- a-InGaZnO4 functionalized with OH at 6.9 groups/nm², Ti atom (in Cl2HOTi; bonded to O and 2 Cl, and to 2 O of the surface) of the adsorbed product of the step O-TiCl3* + H2O → O-TiCl2(OH)* + HCl (earlier: TiCl4 binds at O-H and loses Cl as HCl), coverage 0.86 × 10¹⁴ cm⁻²: r2SCAN ΔSCF on r2SCAN+rVV10 geometries (remark: its lab check passed, but had no case like this; one small patch, and a learned potential made the glass; the surface is metastable, as it has a lower form; its calibration, in a metal, may not carry over; the product may have lower forms; less sure, as electrons probably drifted into a level that the hole pulls down; less sure for a transition metal in a compound) Ti 2p3/2 binding energy (referenced to the vacuum level of the adsorbate-free surface, calibrated to one measured line) 462.75 eV
- subsurface interstitial N under the Sc-terminated ScSi(010) surface, axes c < a < b, the most weakly bound atom of an adsorbed layer of 10.3 N atoms/nm² (6 per cell), with the others left on the surface, most stable site up to 2.15 Å deep: BEEF-vdW on rescaled rev-vdW-DF2 geometries (remark: the same calculation in rev-vdW-DF2 missed its lab check on pure metals) ΔE vs. N(ads) 0.34 eV
- baddeleyite-type HfO2, Cu_i–Sn_Hf pair, charge +2, spin 1/2, about C1 symmetry, nucleus: Sn with 7 O at 2.03 to 2.37 Å and 1 Cu at 2.53 Å, part of the defect, 2.53 Å from the atom with the most spin: DD-PBE0 on HSE06 geometries spin-up minus spin-down electron count in the atom's Voronoi cell -0.003 electrons
- wurtzite ZnO in P63mc, Ag on Zn's site next to a vacancy of O, net spin 1 μB at charge 0 and 0 μB at charge -1: hybrid DFT (HSE06) (remark: one charge is never the lowest (negative U); from an extrapolated curve; such barriers missed their lab check, and real ones can be far lower) ΔEb for hole capture, q = -1 (classical, from potential energy curves along the configuration coordinate) 0.35 eV
- zinc-blende SiC, V_C–Al_Si pair, lowest-energy structure taken separately for each charge: hybrid DFT (HSE06) (remark: not checked against measurements) formation energy relative to the unstrained crystal at -1.5% hydrostatic volume strain, defect charge 0 22 meV, formation energy relative to the unstrained crystal at +1.5% hydrostatic volume strain, defect charge 0 -33 meV, formation energy relative to the unstrained crystal at -2% biaxial strain in the (001) plane, most stable orientation, defect charge 0 -206 meV, formation energy relative to the unstrained crystal at +2% biaxial strain in the (001) plane, most stable orientation, defect charge 0 -176 meV, E_form(ε = -1%) − E_form(ε = 0), uniaxial σ ∥ [110], q = 0, lowest-energy orientation -60 meV, E_form(ε = +1%) − E_form(ε = 0), uniaxial σ ∥ [110], q = 0, lowest-energy orientation -92 meV
- a-Ga-Zn-O (cation ratio Ga:Zn = 1:1), Ga atom (bonded to 4 O; 3.62 Å from the defect) at an O vacancy (charge +2; the missing O was bonded to 2 Ga and 1 Zn; nearest metals Ga at 2.7 Å, Ga at 3.2 Å, Ga at 3.3 Å, Zn at 3.4 Å and Ga at 3.5 Å): DFT (r2SCAN) (remark: such values missed their lab check; a learned potential made the glass; includes a lasting rearrangement of the glass) C_Q(⁷¹Ga) -19.2 MHz, EFG asymmetry parameter η 0.89
- an N vacancy near the interface of Si3N4 on the polar faces of GaN, 2.2 Å into the amorphous Si3N4 from interface 2, the N face, (000-1), of GaN against Si3N4, at a site bonded to 3 Si: hybrid DFT (HSE06) (remark: one site in one model) total spin magnetic moment (q = 0) 1 μB, smallest Si-Si interatomic distance across the vacant site (charge state 0) 2.62 Å, Hirshfeld spin moment of the Si atom carrying the most spin, charge state 0 0.46 μB
- SiO2 (amorphous, surface OH: 4.1 nm⁻²), band of the Si-O stretch of OH bonded to Hf and Si (one mode per cell) at the reacting site before the step O-H* + O-Hf(OMe)3* → (O)2Hf(OMe)2* + MeOH (earlier: Hf(OMe)4 monomer binds at O-H and loses OMe as MeOH), cell covering 1.5 square nanometres: DFT-PBEsol (remark: not checked against measurements; one small patch, and a learned potential made the glass) IR intensity per cell with the field normal to the surface 42 km/mol
- anatase TiO2(001) with a terminal hydroxyl coverage of 4.7 OH/nm², reaction O-H* + O-Ti(OMe)3* → (O)2Ti(OMe)2* + MeOH (later ligand exchange; following O-H* + Ti(OMe)4 → O-Ti(OMe)3* + MeOH; the grafted Ti is bonded to one O and one OH of the surface), cell cross-section 1.28 nm² parallel to the surface: RPBE//r2SCAN+rVV10 (remark: not checked against measurements) energy change of reaction to the separated products at the most favorable site identified -0.45 eV
- Si(100)-(2×1) with the dangling bond of each dimer atom saturated by H, band of the rock of CH3 bonded to C (mixed with the rock of CH2 bonded to two C; rock of CH2 bonded to C and Si; one mode per cell) at the reacting site after the step Si-H* + Si(nPr)Cl3 → Si-Si(nPr)Cl2* + HCl, cell covering 1.2 square nanometres: DFT-PBEsol (remark: not checked against measurements; the product may have lower forms; rough, from few k-points) total in-plane IR intensity per cell (both components added) 9.5 km/mol
- pristine bixbyite-type Y2O3(111), O atom (in C5H7O2; bonded to C, and to Y of the surface) of reacted acetylacetone (enol) (split into C5H7O2 (on Y) and H (on O)), coverage 0.52 × 10¹⁴ cm⁻²: r2SCAN on r2SCAN+rVV10 geometries (remark: other products may be lower) net Bader charge of the oxygen atom in the ground state -1.26 e, final-state partial charge on O from Bader analysis, including the charge of the core hole -0.75 e, Bader electron gain ΔN of the adsorbate in response to core ionization (overestimates the transferred charge) 0.16
- baddeleyite (ZrO2), Nb_Zr–C_O pair, charge -2, spin 1/2, on the O site with 4 Zr at a mean 2.21 Å, about C1 symmetry, nucleus: Zr with 7 O at 2.06 to 2.27 Å, 3.46 Å from the atom with the most spin: hybrid DFT (HSE06) spin-up minus spin-down electron count in the atom's Voronoi cell 0.005 electrons, PAW-sphere s spin population of the atom 0.001 electrons, Nd↑ − Nd↓ in the atom's PAW sphere 0.004 electrons
- reaction Cu(hfac)(cod)* + H* → Cu(cod)* + Hhfac* on Al/Cu-terminated η2-CuAl(001) (axes b < c < a), Hhfac: hexafluoroacetylacetone (enol), cod: 1,5-cyclooctadiene, hfac: hexafluoroacetylacetonate: harmonic transition-state theory on r2SCAN+rVV10//rev-vdW-DF2 (remark: the same calculation in rev-vdW-DF2 missed its lab check on barriers; a lower path, on which other bonds change too, may exist; the path's real top is probably higher; probably too high; only an estimate, as no saddle converged) log10 of the reverse rate constant in s⁻¹ at 300 °C, per site at unit coverages -1.4
- zircon (ZrSiO4), F_O center, N↑ − N↓ equivalent to 0 μB at q = +1 and 1 μB at q = 0: hybrid DFT (HSE06) (remark: one charge is never the lowest (negative U); such energies were too low in their lab check) vertical photoionisation energy for electron release from charge state 0 1.68 eV, vertical photoluminescence energy for hole capture at charge 0 4.78 eV
- (111) CdF2, reaction Cd(Me2amd)* + F* → Cd vacancy + CdF(Me2amd)(g) (Me2amd = N,N'-dimethylacetamidinate) at a top Cd atom (originally bonded to 7 F), simulation cell with a 1.50 nm² cross-section parallel to the surface: rev-vdW-DF2//r2SCAN+rVV10 (remark: not checked against measurements; a state may be metastable) desorption energy of the volatile etch product 3.52 eV
- Fe in #229, fully relaxed (110)[001] shear deformation: DFT-PBEsol (remark: past the first instability in PBEsol) minimum Fe–Fe distance at maximum stress among atoms that are neighbors in the unstrained crystal 2.3 Å, largest separation of initially neighboring iron atoms at the highest stress reached 3.00 Å